DFT-LDA run on La3AuAl3 (space group C2/m), neutral La vacancy (next to 6 Al, 2 Au and 3 La), 42-atom cell finished: density of electronic states g(E) within roughly 0.4 eV on either side of the Fermi level = 0.723 states/eV per atom
DFT-LDA run on orthorhombic Cr3 Mo4 (space group #65), W at the Mo position (14-fold site), substituted fraction x = 1/16 finished: density of electronic states g(E) within roughly 0.4 eV on either side of the Fermi level = 0.991 states/eV per atom
HSE06 hybrid DFT run on Pd3Se2 (space group Cmcm) finished: density of electronic states g(E) within roughly 0.4 eV on either side of the Fermi level = 0.454 states/eV per atom
r2SCAN+D3(BJ)-ATM run on tetragonal Cu1 Mg4 Pd5 (space group #123), Pt at the Pd position (next to 4 Cu, 4 Mg and 6 Pd), substituted fraction x = 1/20 finished: density of electronic states g(E) within roughly 0.4 eV on either side of the Fermi level = 0.286 states/eV per atom
DFT-LDA run on Pb2Si2GeC3 (space group Amm2) finished: density of electronic states g(E) within roughly 0.4 eV on either side of the Fermi level = 0.310 states/eV per atom
HISS run on orthorhombic Cd1 Cu1 Ti4 (space group #59) finished: density of electronic states g(E) within roughly 0.4 eV on either side of the Fermi level = 0.438 states/eV per atom
vdW-DF-cx run on Cu3Au-type NbIr3 finished: density of electronic states g(E) within roughly 0.4 eV on either side of the Fermi level = 0.460 states/eV per atom
HISS run on CsCl-type TiRu, Sr at the Ti position, substituted fraction x = 1/16 finished: density of electronic states g(E) within roughly 0.4 eV on either side of the Fermi level = 0.167 states/eV per atom
r2SCAN+SOC run on orthorhombic Mo1 Si6 Zr2 (space group #21), neutral Mo-on-Si antisite (next to 1 Mo, 5 Si and 4 Zr), 36-atom host supercell finished: density of electronic states g(E) within roughly 0.4 eV on either side of the Fermi level = 0.338 states/eV per atom
r2SCAN+D3(BJ) run on monoclinic N6 Y5 Zr1 (space group #12), B at the N position (site 1 of 2), substituted fraction x = 1/18 finished: density of electronic states g(E) within roughly 0.4 eV on either side of the Fermi level = 0.124 states/eV per atom
DFT (PBEsol) run on cubic Pd1 Ti3 (space group #223) finished: density of electronic states g(E) within roughly 0.4 eV on either side of the Fermi level = 1.309 states/eV per atom
r2SCAN meta-GGA run on cubic K2IrBr6, neutral K interstitial, 36-atom host supercell finished: density of electronic states g(E) within roughly 0.4 eV on either side of the Fermi level = 0.692 states/eV per atom
r2SCAN meta-GGA run on tetragonal Mg1 Pd6 W1 (space group #123), neutral Pd-on-W antisite, 32-atom host supercell finished: density of electronic states g(E) within roughly 0.4 eV on either side of the Fermi level = 0.608 states/eV per atom
OFR2 run on TaNbW2Se8 (space group P3m1) finished: density of electronic states g(E) within roughly 0.4 eV on either side of the Fermi level = 0.379 states/eV per atom
DFT (PBEsol) run on Zr4N3O (space group Cmmm) finished: density of electronic states g(E) within roughly 0.4 eV on either side of the Fermi level = 0.345 states/eV per atom, GH = 134.8 GPa, E_Hill = 342.3 GPa, frequency of the highest optical mode at Γ in the computed cell = 609.2 cm⁻¹, νH = 0.270, polycrystalline P-wave velocity = 7.585 km/s
HSE06 hybrid DFT run on In5GaAs2Sb4 (space group Pm) finished: density of electronic states g(E) within roughly 0.4 eV on either side of the Fermi level = 0.415 states/eV per atom
TM run on tetragonal Ag1 Ge2 Pd1 Sr1 (space group #119) finished: density of electronic states g(E) within roughly 0.4 eV on either side of the Fermi level = 0.451 states/eV per atom
r2SCAN meta-GGA run on Hf5Ga2N3 (space group R-3m), neutral Ga vacancy, 40-atom cell finished: density of electronic states g(E) within roughly 0.4 eV on either side of the Fermi level = 0.381 states/eV per atom
MS-B86bl run on hexagonal Cr2 W1 (space group #194) finished: density of electronic states g(E) within roughly 0.4 eV on either side of the Fermi level = 1.228 states/eV per atom
r2SCAN meta-GGA run on D03 Fe3Ge, Al at the Fe position (next to 8 Fe), substituted fraction x = 1/24 finished: density of electronic states g(E) within roughly 0.4 eV on either side of the Fermi level = 0.792 states/eV per atom, electron spin polarization in an energy window around EF = -53.62 %, total spin moment ms of the cell = 55.14 μ_B, largest local spin magnetic moment μ_spin = 2.763 μ_B
HSE06 hybrid DFT run on L10 NiPt (space group #123), As at the Ni position, 25% As substitution (remark: doubtful: the run may have ended in a false, metastable or unconverged electronic or spin state) finished: density of electronic states g(E) within roughly 0.4 eV on either side of the Fermi level = 0.296 states/eV per atom, electron spin polarization in an energy window around EF = -15.41 %, total spin moment ms of the cell = 4.391 μ_B, largest local spin magnetic moment μ_spin = 1.248 μ_B
DFT (PBEsol) run on auricupride (AuCu3) finished: density of electronic states g(E) within roughly 0.4 eV on either side of the Fermi level = 0.280 states/eV per atom
r2SCAN+rVV10 run on CsCl-type RhIn (space group Pm-3m), Sb substituting for In, 1 in 16 finished: density of electronic states g(E) within roughly 0.4 eV on either side of the Fermi level = 0.538 states/eV per atom
rev-vdW-DF2 run on orthorhombic Ag1 Au4 Pt1 (space group #36), neutral Ag-on-Au antisite (next to 3 Ag, 7 Au and 2 Pt), 36-atom host supercell finished: density of electronic states g(E) within roughly 0.4 eV on either side of the Fermi level = 0.362 states/eV per atom
HSE06 hybrid DFT run on orthorhombic B4 Fe1 Hf1 (space group #65), Ga at the B position (site 2 of 3), substituted fraction x = 1/16 finished: density of electronic states g(E) within roughly 0.4 eV on either side of the Fermi level = 0.234 states/eV per atom
OFR2 run on 1T-ZrTe2 (space group P-3m1), Mg substituting for Zr, 1 in 9 (remark: doubtful) finished: density of electronic states g(E) within roughly 0.4 eV on either side of the Fermi level = 0.294 states/eV per atom
DFT (PBEsol) run on Eu3Pt2 (space group R-3) finished: density of electronic states g(E) within roughly 0.4 eV on either side of the Fermi level = 4.398 states/eV per atom, electron spin polarization in an energy window around EF = 91.33 %, largest local spin magnetic moment μ_spin = 6.685 μ_B
DFT (PBEsol) run on monoclinic C1 Mo4 N5 Nb1 W1 (space group #6) finished: density of electronic states g(E) within roughly 0.4 eV on either side of the Fermi level = 0.423 states/eV per atom, enthalpy of mixing ΔH_mix from the Pm end members NbW5CN5 and NbMo5CN5 = -10.19 meV per atom
rev-vdW-DF2 run on Ba3Ir4Ge16 (space group Fmmm) finished: density of electronic states g(E) within roughly 0.4 eV on either side of the Fermi level = 0.432 states/eV per atom
DFT (PBEsol) run on Ni4AlGe (space group Pmc21), neutral Ge vacancy, 24-atom cell finished: density of electronic states g(E) within roughly 0.4 eV on either side of the Fermi level = 0.706 states/eV per atom
BEEF-vdW run on orthorhombic Fe3 Mn1 Ni8 (space group #22) finished: density of electronic states g(E) within roughly 0.4 eV on either side of the Fermi level = 0.973 states/eV per atom, electron spin polarization in an energy window around EF = -42.81 %, largest local spin magnetic moment μ_spin = 3.013 μ_B
DFT (PBEsol) run on cubic Rh1 Zn7 (space group #225), neutral Zn-on-Rh antisite, 32-atom host supercell finished: density of electronic states g(E) within roughly 0.4 eV on either side of the Fermi level = 0.278 states/eV per atom